| compound | space group | functional | MLIP-optimized volume [Å^3/atom] | energy of formation from structural optimisation using only a machine-learning force field [eV per atom] | energy above hull after MLIP-only relaxation [meV per atom] |
|---|---|---|---|---|---|
| Cr2Si2O7 | #162 | a learned potential, which relaxed it where DFT didn't | 11.79 | -2.748 | 44 |
| Zr8Fe2Al7Sn2 | Amm2 | the learned potential PET-OMATPES, at its own relaxed structure and not DFT's | 18.58 | -0.454 | 110 |
| CoFeVO5 | #15 | a learned potential, which relaxed it where DFT didn't | 11.95 | -1.889 | 53 |
| ThFeC | #131 | the learned potential PET-OMATPES, at its own relaxed structure and not DFT's | 17.51 | -0.203 | 86 |
| Li2AlTaO5 | #129 | the learned potential PET-MAD, at its own relaxed structure and not DFT's | 10.81 | -2.912 | 51 |
| Mo2MnSi6 | C222 | the learned potential PET-OMATPES, at its own relaxed structure and not DFT's | 12.73 | -0.314 | 74 |
| Ba4La2Ni3O10 | #12 | the learned potential PET-OMATPES, at its own relaxed structure and not DFT's | 15.66 | -2.456 | 147 |
| LaYSc2O6 | #63 | the learned potential PET-MAD, at its own relaxed structure and not DFT's | 12.84 | -3.819 | 53 |